We ran optB88-vdW on the (100) surface of InAl2P3 [I-4m2] (5.9 Å film) and found that its ionization energy is 5.73 eV. When the (11-20) surface of CsLuS2 [P63/mmc] (9.9 Å film) is calculated with DFT-PBEsol, the ionization energy is 3.96 eV.